{"compound": "CGa4", "space_group": "Pm-3m, #221", "method": "MACE-MPA-0 (machine-learned potential)", "relative energy vs. the P-43m polymorph [meV per atom]": 155.4}